First-principles data

Task: estimate the hybrid DFT (HSE06) result for tetragonal MgBe₂HgTe₄ (magnesium beryllium mercury telluride) in P4̄2m (remark: doubtful: the cell and its end members may not have kept one structure).
Answer: energy relative to the composition-weighted average of Be₃HgTe₄ and Mg₃HgTe₄ in their P4̄3m forms 17.96 meV/atom